InPbCaLiSe₄ (#74) | r2SCAN meta-GGA | K0: 52 GPa
Ac₃NaGeTe₃ (#221) | r2SCAN+rVV10 | density: 6.65 g/cm^3 | E_hull (compound itself excluded from the hull): 6 meV atom⁻¹ | cohesive energy: 4.57 eV per atom | D(EF): 0.05 per eV per atom
Al₃ScN₄ (#156) | HSE06 hybrid DFT | calculated bandgap energy: 4.58 eV
SnGe₄Te₅ (#160), temperature: 300 | Boltzmann equation in r2SCAN+rVV10 | directionally averaged lattice thermal conductivity κL at 300 K from the r2SCAN phonon BTE: 2.14 W/mK | lattice contribution to the thermal conductivity along the least conducting axis at 300 K, calculated by solving the BTE with the r²SCAN functional: 1.36 W/mK | lattice thermal conductivity anisotropy ratio κ_max/κ_min at 300 K (BTE, r2SCAN): 1.86 | mean relative phonon linewidth at 300 K (BTE, r2SCAN): 2.04 % | fraction of the phonon thermal conductivity carried by interband tunneling at 300 K (r2SCAN BTE): 11.76 %
Na2CuTiO4 (P-1) | r2SCAN, with HSE06's ε∞ | max. Gamma-point phonon frequency (incl. LO/TO splitting): 752 1/cm | static birefringence: 3.61
La2Ag2Ti3O10 (I4/mmm) | HSE06 hybrid DFT | calculated bandgap energy: 3.36 eV
TlCs₂As₇ (#19), temperature: 300 | Boltzmann equation in r2SCAN+rVV10 (remark: relaxed again to an a axis 11% longer than its try's) | directionally averaged lattice thermal conductivity κL at 300 K from the r2SCAN phonon BTE: 0.20 W/mK | lattice contribution to the thermal conductivity along the least conducting axis at 300 K, calculated by solving the BTE with the r²SCAN functional: 0.17 W/mK | lattice thermal conductivity anisotropy ratio κ_max/κ_min at 300 K (BTE, r2SCAN): 1.29 | mode-averaged phonon linewidth normalized by frequency at 300 K in r2SCAN with van der Waals corrections: 5.4 % | relative coherence contribution to the lattice thermal conductivity at 300 K (dispersion-corrected r2SCAN): 50 %
Pt₂LaO₄ (#88) | r2SCAN, for the best-conducting or the mean polarisation | lowest plasmon energy ħω_p (highest-conductivity or averaged polarization): 1.83 eV
In₃As₂P (#44) | r2SCAN+rVV10 | rigidity modulus: 30 GPa | Young modulus: 78 GPa
TiV3O8 (P1) | Boltzmann equation in r2SCAN+U (remark: without scattering by spins) | κ_lat anisotropy ratio (max/min) at 300 K from BTE calculations using r2SCAN with a Hubbard U correction: 1.31 | smallest principal value of the lattice thermal conductivity tensor at 300 K from the Boltzmann transport equation with r²SCAN+U: 6.25 W/mK | average lattice thermal conductivity at 300 K (r2SCAN+U): 7.06 W/mK
Sb₄Te₃ (#166) | rev-vdW-DF2 | net spin moment: 0.00 μ_B/atom
Ga₂BeO₄ (#148), temperature: 300 | Boltzmann equation in r2SCAN | directionally averaged lattice thermal conductivity κL at 300 K from the r2SCAN phonon BTE: 14.22 W/mK | lattice contribution to the thermal conductivity along the least conducting axis at 300 K, calculated by solving the BTE with the r²SCAN functional: 11.61 W/mK | lattice thermal conductivity anisotropy ratio κ_max/κ_min at 300 K (BTE, r2SCAN): 1.67 | mean relative phonon linewidth at 300 K (BTE, r2SCAN): 0.73 % | fraction of the phonon thermal conductivity carried by interband tunneling at 300 K (r2SCAN BTE): 3.97 %